First-principles data

- amorphous Ga-Sn-O (Ga:Sn = 1:1): DFT (r2SCAN) (remark: a learned potential made the glass; not checked against measurements) mean Ga-O bond length 1.919 Å, mean coordination number of Ga 4.67, mean coordination number of Sn 5.81, mean coordination number of O 2.99